When O vacancy with added Cl near the amorphous SiO$_2$/amorphous InGaZnO$_4$ interface (at a depth of 0.3 Å in amorphous SiO$_2$ from interface 1) is calculated with r²SCAN (remark: one site in one model; shallow levels aren't counted), the equilibrium charge state over the entire bandgap of amorphous InGaZnO$_4$ is 1 e.
When interstitial H near the interface of amorphous Al2O3 on amorphous InGaZnO4 (4.5 Å into the amorphous InGaZnO4 from interface 1, bonded to 1 O at charge +1, bonded to 1 Ga at charge -1) is calculated with HSE (remark: one site in one model; shallow levels aren't counted; its depth differs with its charge), the equilibrium charge state over the entire bandgap of amorphous InGaZnO$_4$ is 1 e.
When O vacancy in the vicinity of the a-InGaZnO$_4$/a-HfO$_2$ interface (site in the amorphous InGaZnO$_4$ film, 2.4 Å off interface 1, bonds to 1 gallium, 2 indium and 1 zinc) is calculated with HSE (remark: one site in one model; shallow levels aren't counted; includes a wider rearrangement of the stack; a lower structure may be missing), the equilibrium charge state over the entire bandgap of amorphous InGaZnO$_4$ is 2 e.